Computed values

| Compound | Symmetry | Case | Functional | Result |
|---|---|---|---|---|
| tetragonal YCo2Si2 | I4/mmm, #139 | - | HISS | calculated bandgap energy 0.0 eV |
| rhombohedral ScInTe2 | R3m, #160 | arsenic-for-tellurium substitution (As_Te) (site 1 of 2), 1 in 14 | r2SCAN | energy of substitution 0.8 eV |
| tetragonal Ag8As | I4/mmm, #139 | platinum-for-silver substitution (Pt_Ag) (next to 11 Ag and 1 As), 1 in 24 | HSE06 | average DOS within approximately ±0.4 eV of the Fermi level 0.245 states/eV per atom |
| monoclinic NaGaAs(001) | C2/m, #12 | 21.3 Å film | TASK | calculated bandgap energy 1.2 eV |